Computed values

Al$_2$O$_3$ with an Ir$_3$Mg metal gate by r2SCAN meta-GGA (remark: a learned potential made the glass) => vacuum work function of the separated metal slab 3.44 eV, unrelaxed interfacial separation energy per unit area 1.91 J/m²
ZrO$_2$ with a CoCu metal gate by r2SCAN meta-GGA (remark: a learned potential made the glass) => vacuum work function of the separated metal slab 4.38 eV, unrelaxed interfacial separation energy per unit area 1.57 J/m²
HfO$_2$ with a PtRe metal gate by r2SCAN meta-GGA (remark: a learned potential made the glass) => vacuum work function of the separated metal slab 4.89 eV, unrelaxed interfacial separation energy per unit area 2.04 J/m²
Al$_2$O$_3$ with a CrRh metal gate by r2SCAN meta-GGA (remark: a learned potential made the glass) => vacuum work function of the separated metal slab 4.32 eV, unrelaxed interfacial separation energy per unit area 1.98 J/m²
Rh on amorphous HfO2 by r2SCAN meta-GGA (remark: a learned potential made the glass) => vacuum work function of the separated metal slab 4.76 eV, unrelaxed interfacial separation energy per unit area 1.80 J/m²
HfO$_2$ with an Al$_3$Zn metal gate by r2SCAN meta-GGA (remark: a learned potential made the glass) => vacuum work function of the separated metal slab 4.17 eV, unrelaxed interfacial separation energy per unit area 1.99 J/m²
Al$_2$O$_3$ with a RhZr metal gate by r2SCAN meta-GGA (remark: a learned potential made the glass) => vacuum work function of the separated metal slab 3.35 eV, unrelaxed interfacial separation energy per unit area 2.98 J/m²
HfO$_2$ with a Pb$_3$Sr metal gate by r2SCAN meta-GGA (remark: a learned potential made the glass) => vacuum work function of the separated metal slab 2.74 eV, unrelaxed interfacial separation energy per unit area 1.35 J/m²
ZrO$_2$ with a Rh$_3$Cr metal gate by r2SCAN meta-GGA (remark: a learned potential made the glass) => vacuum work function of the separated metal slab 4.60 eV, unrelaxed interfacial separation energy per unit area 2.00 J/m²
Pd3Sr on amorphous HfO2 by r2SCAN meta-GGA (remark: a learned potential made the glass) => vacuum work function of the separated metal slab 2.76 eV, unrelaxed interfacial separation energy per unit area 2.18 J/m²
HfPd on amorphous Al2O3 by r2SCAN meta-GGA (remark: a learned potential made the glass) => vacuum work function of the separated metal slab 3.70 eV, unrelaxed interfacial separation energy per unit area 2.50 J/m²
HfO$_2$ with an IrSi$_3$ metal gate by r2SCAN meta-GGA (remark: a learned potential made the glass) => vacuum work function of the separated metal slab 4.72 eV, unrelaxed interfacial separation energy per unit area 2.01 J/m²
ZrO$_2$ with a SnSr metal gate by r2SCAN meta-GGA (remark: a learned potential made the glass) => vacuum work function of the separated metal slab 2.65 eV, unrelaxed interfacial separation energy per unit area 1.98 J/m²
Al$_2$O$_3$ with a W$_3$Re metal gate by r2SCAN meta-GGA (remark: a learned potential made the glass) => vacuum work function of the separated metal slab 4.21 eV, unrelaxed interfacial separation energy per unit area 2.43 J/m²
ZrO$_2$ with a La$_3$Ir metal gate by r2SCAN meta-GGA (remark: a learned potential made the glass) => vacuum work function of the separated metal slab 2.70 eV
HfO$_2$ with a Ta$_3$Mo metal gate by r2SCAN meta-GGA (remark: a learned potential made the glass) => vacuum work function of the separated metal slab 4.00 eV, unrelaxed interfacial separation energy per unit area 3.11 J/m²
Al$_2$O$_3$ with a RuY metal gate by r2SCAN meta-GGA (remark: a learned potential made the glass) => vacuum work function of the separated metal slab 2.82 eV, unrelaxed interfacial separation energy per unit area 2.67 J/m²
Al$_2$O$_3$ with an Os metal gate by r2SCAN meta-GGA (remark: a learned potential made the glass) => vacuum work function of the separated metal slab 4.92 eV, unrelaxed interfacial separation energy per unit area 1.65 J/m²
ZrO$_2$ with a Sr$_3$Ir metal gate by r2SCAN meta-GGA (remark: a learned potential made the glass) => vacuum work function of the separated metal slab 2.62 eV
Al$_2$O$_3$ with a Pt$_3$V metal gate by r2SCAN meta-GGA (remark: a learned potential made the glass) => vacuum work function of the separated metal slab 4.98 eV, unrelaxed interfacial separation energy per unit area 1.47 J/m²
HfSr on amorphous Al2O3 by r2SCAN meta-GGA (remark: a learned potential made the glass) => vacuum work function of the separated metal slab 2.58 eV, unrelaxed interfacial separation energy per unit area 2.66 J/m²
HfO$_2$ with an Os$_3$Sr metal gate by r2SCAN meta-GGA (remark: a learned potential made the glass) => vacuum work function of the separated metal slab 2.58 eV, unrelaxed interfacial separation energy per unit area 2.17 J/m²
ZrO$_2$ with a Pt$_3$Pd metal gate by r2SCAN meta-GGA (remark: a learned potential made the glass) => vacuum work function of the separated metal slab 5.15 eV, unrelaxed interfacial separation energy per unit area 1.33 J/m²
Al$_2$O$_3$ with a ScTi metal gate by r2SCAN meta-GGA (remark: a learned potential made the glass) => vacuum work function of the separated metal slab 3.13 eV, unrelaxed interfacial separation energy per unit area 4.59 J/m²